Simulation summary

Within r2SCAN-D4//ωB97X-D3(BJ), the F⁻ + HfO⁺ ion-pair channel of gas-phase HfOF under electron impact (remark: not checked against measurements) is found to have a thermochemical threshold energy at 0 K of 10.63 eV.
Within r2SCAN+rVV10, scandium-doped Hf<sub>0.5</sub>Zr<sub>0.5</sub>O<sub>2</sub> in the polar Pca2_1 phase, Sc on 6.25% of cation sites with compensating V_O on 1.56% of O sites ((111) film, +2% biaxial strain, Hf<sub>15</sub>Zr<sub>15</sub>Sc<sub>2</sub>O<sub>63</sub> SQS cell, homogeneous polarization switching via Pbcm with O crossing the cation planes) (remark: not checked against measurements) is found to have a switching barrier of 160.7 meV per formula unit, an energy of the reversed state relative to the start, with the dopants left in place of -3.4 meV per formula unit, a spontaneous polarization (half the charge switched along c) of 70.0 μC/cm² and a spontaneous polarization (normal to the film) of 39.7 μC/cm².
Within transition-state theory on RPBE with r2SCAN+rVV10's prefactor, one Al adatom on pseudomorphic 2 ML Al/Ru(0001) (remark: not checked against measurements; the adatom is metastable, as it's lower once it enters or rearranges the surface; the added element's arrangement is assumed; only a scale, as the barrier is under 3 kT) is found to have a rate per path of hopping in the easiest direction (100 °C) of 3.2e+11 s⁻¹, a rate per path of hopping in the easiest direction (250 °C) of 6.4e+11 s⁻¹ and a rate per path of hopping in the easiest direction (400 °C) of 9.4e+11 s⁻¹.
*HCN → *CH + *N on the Al/Ni-terminated NiAl(110) facet was studied in RPBE//rev-vdW-DF2, where its activation barrier from the adsorbed reactant equals 1.31 eV and its energy of the transition state relative to the gas-phase reactant equals 0.90 eV.
An O atom (neighbours Zn at 2.09 Å (which has 5 O), In at 2.14 Å (5 O), In at 2.15 Å (4 O), In at 2.15 Å (5 O); 2.48 Å from the defect) at an O vacancy holding two H (charge 0; as two H on metals; the missing O was bonded to 3 In and 1 Zn; nearest metals Zn at 1.9 Å, In at 2.2 Å, In at 2.2 Å, In at 2.3 Å and Zn at 3.0 Å) in amorphous InGaZnO<sub>4</sub> was studied in HSE06 ΔSCF on r2SCAN geometries (remark: not checked against measurements; a learned potential made the glass), where its core-level O 1s binding-energy shift (relative to its element's mean in the defect-free film) equals 0.20 eV.
The reaction AlCl3(PMe3)* + PMe3(g) → AlCl3(PMe3)2* at a top Al atom (originally bonded to 3 O) on pristine α-Al<sub>2</sub>O<sub>3</sub>(0001) (1.37 nm² surface cell) was studied in ωB97M-V//r2SCAN+rVV10 (remark: not checked against measurements; a state may be metastable), where its reaction energy of the ligand's uptake equals -0.20 eV.
the gas-phase reaction Ge(NMe2)4 + H2S → Ge(NMe2)3(SH) + HNMe2 was studied in transition-state theory on ωB97M-V//PBE0-D3(BJ) (remark: not checked against measurements; the barrier from the reactants' complex may be much higher), where its log10 of the rate per molecule in s⁻¹ under 100 Pa of the co-reactant (200 °C) equals -5.3, its log10 of the rate per molecule in s⁻¹ under 100 Pa of the co-reactant (300 °C) equals -4.0 and its log10 of the rate per molecule in s⁻¹ under 100 Pa of the co-reactant (400 °C) equals -3.1.
Within PBE0-D3(BJ)//ωB97X-D3(BJ), the gas-phase dissociative ionization e⁻ + AlMe2(CH2tBu) → AlMe(CH2tBu)⁺ + CH3 + 2 e⁻ (remark: not checked against measurements) is found to have a thermochemical threshold energy at 0 K of 9.10 eV.
Within HSE06 + Boltzmann transport with a constant mean free path, Cd<sub>5</sub>Au<sub>3</sub> (space group I4/mcm) (r2SCAN-optimized geometry) (remark: the same calculation in r2SCAN missed its lab check) is found to have an apparent carrier density from the size of the mean Hall coefficient at 295 K of 1.22 ×10²² cm⁻³ and a Hall mobility at 295 K per nm of mean free path of 2.14 cm²/(V s).
Within transition-state theory on rev-vdW-DF2//r2SCAN+rVV10, the reaction Ru(dmbd)(CO)3 → RuC9H10O3(NH2)* (in which the surface's Si-N bond parts, with what it took from the surface in brackets; Ru(dmbd)(CO)3 = tricarbonyl(2,3-dimethylbutadiene)ruthenium) at a full inhibitor layer of acetic acid (bound by AcOH + NH2* → C2H3O2* + NH3; 4.3 per nm²) on amorphous Si<sub>3</sub>N<sub>4</sub> with 4.3×10¹⁴ cm⁻² NH<sub>2</sub> and 4.3×10¹⁴ cm⁻² NH (1.16 nm² supercell, gas pressure 10 Pa) (remark: not checked against measurements; its edge-sharing tetrahedra may be unusually reactive; one patch of a glass that a learned potential made; the slab has a lower form; with estimated vibrations) is found to have a log10 of the net rate per site in s⁻¹, ignoring competing reactions (150 °C) of -17.2, a log10 of the net rate per site in s⁻¹, ignoring competing reactions (250 °C) of -14.6 and a log10 of the net rate per site in s⁻¹, ignoring competing reactions (350 °C) of -13.8.
Li on Si's site in 3C-SiC (space group F-43m) was studied in DD-RSH-CAM (remark: a charge may not be stable), where its lowest stable charge equals -3 e.
an isolated slab with 4 metal-atom layers built from bulk non-polar Pbcn ZrO<sub>2</sub> in the (001) orientation (indexing cell: 5.0 × 5.6 × 5.2 Å, adsorbates: none) was studied in r2SCAN+rVV10 (remark: not checked against measurements; the Pbcn crystal isn't quite a minimum; the film left that phase as it relaxed, and what it became depends on the search), where its effective coordination number in cation layer 1 (counted from the surface, mean of both faces) equals 4.9 and its effective coordination number in cation layer 2 (counted from the surface, mean of both faces) equals 5.8.
Within scalar-relativistic r2SCAN, an isolated pair of neutral Sr and Sb atoms (lowest electronic state found, classical scattering by the repulsive part of the potential, Sr striking Sb at rest, by laboratory energy) (remark: not checked against measurements) is found to have a nuclear stopping cross section (at 172 eV) of 465 eV Å², a nuclear stopping cross section (at 516 eV) of 851 eV Å², a nuclear stopping cross section (at 1720 eV) of 1550 eV Å² and a nuclear stopping cross section (at 5159 eV) of 2450 eV Å².
An In atom (with a share of the trapped electrons; neighbours O at 2.17, 2.22 and 2.27 Å; nearest metal Zn at 2.80 Å; 4.38 Å from the defect) at interstitial H (charge -1; as a hydroxyl; nearest metals Zn at 2.4 Å, Zn at 2.4 Å, Zn at 2.6 Å, Zn at 2.8 Å and Zn at 2.9 Å) in amorphous In-Zn mixed oxide with a molar In-to-Zn ratio of 1:5 was studied in r2SCAN ΔSCF (remark: not checked against measurements; a learned potential made the glass; it may ionize in a larger cell; metals trap two of the electrons, and in HSE06 such forms are almost never as stable as charge +1; includes a lasting rearrangement of the glass; without the cell's charged background, about 0.2 eV higher per unit of positive charge), where its core-level In 3d binding-energy shift (relative to its element's mean in the defect-free film) equals -0.42 eV.
GaN (wurtzite), Nd content 16.7% of cation sites (fully relaxed, single Ga<sub>40</sub>Nd<sub>8</sub>N<sub>48</sub> SQS) was studied in HSE06 (remark: not checked against measurements), where its lattice constant a equals 3.313 Å and its lattice constant c equals 5.305 Å.
Within r2SCAN+rVV10, HfI<sub>4</sub> on mono-H-terminated Si(100)-(2×1), both dimer atoms carrying one H each (molecular adsorption, coverage 0.85 nm⁻²) is found to have a net Bader charge on the adsorbate of 0.02 e and a vacuum level shift on adsorption of 0.05 eV.